DFT results

Calculations on Hf2Al2C3 (C2/m, monoclinic) (at the lattice parameters of Hf2V2C3) with r²SCAN yield an average distance from each atom to its closest neighbor of 2.073 Å and an average nearest-neighbor distance at the 4-coordinate Al site of 2.043 Å.